{"compound": "gaseous trifluoroacetic acid (CF3COOH)", "system": "F atom (bonded to C; one of 3 alike), free molecule", "method": "PBEsol ΔSCF on r2SCAN+rVV10 geometries", "F 1s CEBE (vs. vacuum, calibrated to one measured line) [eV]": 694.54, "F 1s core-level shift (CLS) from the line of F bound to H in gas-phase HF [eV]": 0.23}
{"compound": "gaseous MgBr2", "system": "name: magnesium dibromide", "method": "PBE0-D3(BJ)//ωB97X-D3(BJ)", "ionisation energy (vertical) [eV]": 10.25}
{"compound": "dissociative electron capture by gaseous WO2S to give WO2⁻ and atomic sulfur", "method": "B2GP-PLYP-D3(BJ)//ωB97X-D3(BJ)", "remark": "not checked against measurements; spin-contaminated", "thermochemical threshold at 0 K [eV]": 2.69}
{"compound": "ZnO (space group P63mc) with 2.08% Mo occupancy of the Zn sites (8.8×10²⁰ Mo atoms per cm³)", "system": "periodic neutral impurities, r2SCAN lattice of the undoped host, spin-orbit coupling neglected", "method": "LAK on r2SCAN geometries", "remark": "not checked against measurements; the Fermi level is uncertain", "E_F − E_C [eV]": 1.403}
{"compound": "unsupported 12-cation-layer HfO2 (110) slab cleaved from the monoclinic P21/c phase", "system": "zero adsorbate coverage", "method": "r2SCAN+rVV10", "remark": "not checked against measurements", "cation interlayer distance d_1,2, counted from the surface and averaged over the two sides of the slab [Å]": 1.260, "cation interlayer distance d_2,3, counted from the surface and averaged over the two sides of the slab [Å]": 2.249, "cation interlayer distance d_3,4, counted from the surface and averaged over the two sides of the slab [Å]": 1.441, "cation interlayer distance d_4,5, counted from the surface and averaged over the two sides of the slab [Å]": 2.134, "cation interlayer distance d_5,6, counted from the surface and averaged over the two sides of the slab [Å]": 1.489, "cation interlayer distance d_6,7, counted from the surface and averaged over the two sides of the slab [Å]": 2.115}
{"compound": "a-InGaZnO (In:Ga:Zn = 3:1:2)", "system": "O atom (bonded to 2 In and 2 Zn; 3.20 Å from the defect) at an O vacancy (charge 0; the missing O was bonded to 1 In, 1 Ga and 2 Zn; nearest metals Ga at 1.7 Å, Zn at 1.8 Å, Zn at 1.9 Å, In at 2.6 Å and Ga at 3.3 Å)", "method": "LAK on r2SCAN geometries", "remark": "such values missed their lab check; a learned potential made the glass", "¹⁷O C_Q [MHz]": -1.63}
{"compound": "O-covered Mo(110) (0.50 ML, threefold sites, 2×1)", "system": "N atom (bonded to 2 C, and to 2 Mo of the surface) of intact adsorbed imidazole, at a coverage of 0.89/nm²", "method": "r2SCAN on r2SCAN+rVV10 geometries", "remark": "at best metastable, as a reacted form is lower", "N Bader charge (ground state) [e]": -1.33, "Q_Bader of N (final state, incl. core-hole charge) [e]": -1.23, "increase in the adsorbate's Bader electron population with the core hole (an overestimate of the charge transfer)": 0.67}
{"compound": "amorphous oxide of In and Zn in the atomic ratio 1:3", "system": "Zn atom (bonded to 4 O; 2.81 Å from the defect) at an O vacancy (charge +2; the missing O was bonded to 4 Zn; nearest metals Zn at 2.4 Å, Zn at 2.5 Å, Zn at 2.5 Å, Zn at 2.6 Å and Zn at 2.8 Å)", "method": "r²SCAN", "remark": "such values missed their lab check; a learned potential made the glass; the sign means little, as η is near 1", "⁶⁷Zn NQCC (C_Q) [MHz]": -21.0, "quadrupolar asymmetry": 0.98}
{"compound": "SiO2 on Si(001) under 1.5% biaxial tension", "system": "Si atom (bonded to 4 O at 1.60 to 1.62 Å; 6.0 Å into the amorphous SiO2 from the interface) in a stack", "method": "r2SCAN ΔSCF on HSE06 geometries", "remark": "atoms' shifts narrowly missed their lab check; one small model of the interface; the frozen core made Si's shifts 12% too large in test molecules; includes this model's interface dipole", "silicon 2p binding energy minus its average over the interior of the Si layer [eV]": 4.18}
{"compound": "one Mo atom on free-standing monolayer GaS with one S vacancy in the upper face", "system": "at its deepest site", "method": "r2SCAN+rVV10", "height above the mid-plane of the sheet [Å]": 0.10, "Bader charge on the Mo atom [e]": 0.17, "Hirshfeld magnetic moment of Mo [Bohr magnetons]": 1.28, "total spin magnetic moment [Bohr magnetons]": 2, "minimum Mo–Ga distance [Å]": 2.45, "minimum Mo–S distance [Å]": 2.61}
{"compound": "gaseous SiI(OMe)3", "method": "PBE0-D3(BJ)", "d(Si-I), centre to ligand [Å]": 2.460, "d(Si-O), centre to ligand [Å]": 1.614, "IAO atomic charge at the Si centre [e]": 1.56, "Q_Bader of the central Si [e]": 3.08}
{"compound": "reaction Ru(Me-amd)2(CO)2* → Ru(Me-amd)2(CO)* + CO* on Ru(0001) precovered with 5.0 H per nm²", "system": "1.59 nm² cell, Me-amd: N,N'-dimethylacetamidinate", "method": "harmonic transition-state theory on r2SCAN+rVV10//rev-vdW-DF2", "remark": "the same calculation in rev-vdW-DF2 missed its lab check on clean surfaces' barriers; the search may have missed a lower arrangement of the layer; may be too fast, as any rise to the separated fragments isn't counted", "log10 of the rate constant of the forward reaction in s⁻¹ at 200 °C": 4.9, "log10 of the rate constant of the forward reaction in s⁻¹ at 300 °C": 6.2, "log10 of the rate constant of the forward reaction in s⁻¹ at 400 °C": 7.1, "log10(reaction probability per collision from the gas) at 300 °C, site blocking by the layer ignored": 0.0}
{"compound": "non-crystalline Al2O3 layer over a non-crystalline In3GaZn2O8 underlayer", "system": "In atom (bonded to 6 O at 2.14 to 2.24 Å; 2.8 Å into the amorphous In3GaZn2O8 from the interface) in a stack", "method": "HSE06", "remark": "one small model of the interface", "ground-state IAO charge of In [e]": 1.28}
{"compound": "amorphous In-Ga-Zn oxide (In:Ga:Zn = 1:2:1)", "system": "Ga atom (bonded to 4 O; 2.69 Å from the defect) at an O vacancy (charge +2; the missing O was bonded to 2 Ga and 1 Zn; nearest metals Zn at 2.1 Å, Ga at 2.7 Å, Ga at 2.9 Å, Ga at 3.3 Å and Ga at 3.3 Å)", "method": "r²SCAN", "remark": "such values missed their lab check; a learned potential made the glass; includes a lasting rearrangement of the glass", "C_Q (e²qQ/h) of ⁷¹Ga [MHz]": -23.5, "quadrupolar asymmetry": 0.54}
{"compound": "amorphous InGaZnO4 of low density (5.24 g/cm³)", "system": "O atom (bonded to 2 In and 2 Zn at 2.00 to 2.18 Å), defect-free, quenched sample 8", "method": "LAK on r2SCAN geometries", "remark": "such values missed their lab check; a learned potential made the glass", "¹⁷O C_Q [MHz]": -2.28}
{"compound": "freestanding Hf0.5Zr0.5O2 membrane with (001) faces and 6 cation layers, derived from the polar oIII polymorph (Pca2_1)", "system": "polar axis c, Hf and Zr in alternate planes, 1×2 cell, with 2 × (OH⁻ added on the positive face and H⁺ added on the negative face), doped with 2 N for O and 1 O vacancy per 53 Å² cell, dopants in the middle layers", "method": "PBEsol on r2SCAN+rVV10 geometries", "remark": "not checked against measurements; includes the doped film's leaving its phase; sensitive to the arrangement of H; its sign can depend on which middle layer the dopants took", "Δ[E_vac(+P face) − E_vac(−P face)] on doping [eV]": -1.72}
{"compound": "(10-10)-cut slab of B4 (wurtzite, P63mc) AlN with 5 cationic layers and vacuum on both sides", "system": "zero adsorbate coverage", "method": "HSE06 on r2SCAN+rVV10 geometries", "remark": "not checked against measurements", "surface energy σ (mean of both faces) [J/m2]": 2.35, "E − E_bulk(wurtzite, P63mc) [meV per cation]": 451.9, "abs. face-to-face vacuum-level offset [eV]": 0.00}
{"compound": "Si", "system": "B_Si–Ni_i complex, total spin moment of 1 μB in the 0 charge state and 0 μB in the -1 charge state", "method": "HISS", "remark": "such barriers missed their lab check, and real ones can be far lower", "E_b (Marcus), hole capture, q = -1 [eV]": 0.76}
{"compound": "wurtzite AlN doped with O (6.25% of anion sites), charge-compensated by cation vacancies (2.08% of cation sites)", "system": "(0001) film under -2% biaxial epitaxial strain, Al47N45O3 cell", "method": "r²SCAN", "remark": "not checked against measurements", "v_L along c at constant D [km/s]": 11.44}
{"compound": "amorphous Al2O3 film surface with an areal OH density of 7.2/nm²", "system": "HfCl4 adsorbed on a full inhibitor layer of ethanol (bound by EtOH + OH* → C2H5O* + H2O; 5.4 per nm²), less one molecule per cell,, supercell area of 1.11 nm²", "method": "HSE06-D3(BJ)//r2SCAN+rVV10", "remark": "not checked against measurements; one patch of a glass that a learned potential made; the slab has a lower form", "adsorption energy for molecular (undissociated) adsorption, negative if favorable [eV]": -1.57}
{"compound": "gaseous PHCl2", "system": "name: dichlorophosphine", "method": "ωB97M-V//ωB97X-D3(BJ)", "remark": "not checked against measurements", "adiabatic ionization energy [eV]": 9.64, "adiabatic electron affinity (EA_a) [eV]": 1.25, "vertical detachment energy of the anion [eV]": 3.75}
{"compound": "wurtzite CdS", "space_group": "P63mc", "system": "Fe_Cd", "method": "DD-RSH-CAM", "remark": "this method missed its lab check", "maximum stable charge state [e]": 1, "lowest stable charge state [e]": 0.00}
{"compound": "additional O atom in a-Al60Ti40", "system": "in one cell, at the highest saddle of the easiest endless path, with nearby atoms Al 1.89, Ti 2.00, Ti 2.00, Al 2.04 Å away, without zero-point energy", "method": "PBEsol on rescaled r2SCAN geometries", "remark": "not checked against measurements; for H in metallic glasses such barriers are mostly above the measured ones; a learned potential made the glass", "E_a,perm (per atom, vs. triplet O2 gas) [eV]": -2.96, "diffusion energy barrier [eV]": 1.78}
{"compound": "Ni5Al3", "space_group": "Cmmm", "system": "off-center O on Ni's site, the 4e Ni site, with the a axis shorter than b", "method": "RPBE + defect scattering theory", "remark": "not checked against measurements", "orientationally averaged specific residual resistivity (dilute limit) [μΩ cm per at.%]": 29.9}